Calculations on Ge1 Mo1 Si5 W2(0 1 0) [#8] (4.6 Å film) with DFT (PBEsol) yield an average nearest-neighbor distance of 2.509 angstrom, an extent of the slab's atomic coordinates along the surface normal of 3.777 angstrom and a minimum atomic pair distance r_min of 2.479 angstrom.
With DFT (PBEsol), we obtain for a (010) film of Pd3P (about 7 Å thick, with Sc for the outermost Pd) an average nearest-neighbor distance of 2.357 angstrom, a thickness d from the bottommost to the topmost atom of 6.538 angstrom and a nearest-neighbour distance from a substitution site to the rest of the slab of 2.491 angstrom.